First-principles data

Formula & Symmetry & Theory & Enthalpy of formation [eV per atom] \\
\hline
Sr2Au3Ge & #25 & r²SCAN & -0.7 \\
BaYMnSe4 & P-1 & r2SCAN+rVV10 & -1.7 \\
Sc6Ru5Pt & #65 & r²SCAN & -0.7 \\
Cs3RhH6 & #225 & r²SCAN & -0.4 \\